Q: What does r2SCAN give for PtPdEuCaGe6 (Amm2, #38)?
A: The energy of mixing from Eu2PdPtGe6 and Ca2PdPtGe6 in the Amm2 structure is -0.533 meV/atom, the Poisson's ratio (Hill average) is 0.350, the longitudinal speed of sound in a polycrystal is 4.072 km/s, the transverse speed of sound in a polycrystal is 1.954 km/s and the elastic Debye temperature is 241.1 K.